Simulation summary

DFT (PBEsol) run on wurtzite CdSe, -1% (10-10) biaxial strain finished: lowest Γ-point phonon frequency excluding acoustic modes (imaginary reported as negative) = 31.43 cm^-1
PBEsol+DMFT run on ZrTi2O (space group Cmmm) finished: largest local d moment surviving at long times in the paramagnet = 0.091 Bohr magnetons, largest instantaneous d-electron local moment = 1.593 Bohr magnetons, mass enhancement factor = 1.139
DFT (PBEsol) run on B2CSe (space group No. 122) finished: electron band mass = 0.32 m₀
vdW-DF2 run on PtAg3 (space group No. 221), +2% uniaxial strain parallel to [001] finished: calculated band-gap energy = 0.00 eV
r2SCAN meta-GGA run on NiPtSb2 (space group No. 164) finished: average volume per atom = 19.0 Å^3/atom
DFT (PBEsol) run on AcScSeO6 (space group No. 149), at the lattice parameters of AcScTeO6 finished: static dielectric constant κ = 18.6
MACE-MPA-0 (machine-learned potential) run on Sn2Zn3Te5 (space group I-4m2) finished: lowest Γ-point phonon frequency excluding acoustic modes (imaginary reported as negative) = -25.33 cm^-1
DFT-LDA run on HfNi (space group No. 129) finished: density of electronic states g(E) within roughly 0.2 eV on either side of the Fermi level = 1.159 states/eV per atom, mean magnitude of the group velocity on the Fermi surface = 2.008 10⁵ m/s